Mo3 Ti1 (space group Fm-3m) by RPA@r²SCAN → E_form -0.1 eV per atom
Ag1 Sn1 (space group P2/m) by rev-vdW-DF2 (remark: doubtful: it includes the strain energy of another functional's geometry) → E_form 0.1 eV per atom
Al4 S2 Se1 Te3 (space group P1) by SCAN+rVV10 → E_form -0.8 eV per atom
HfTi3N2 (space group Imma) by PBEsol → E_form -1.4 eV per atom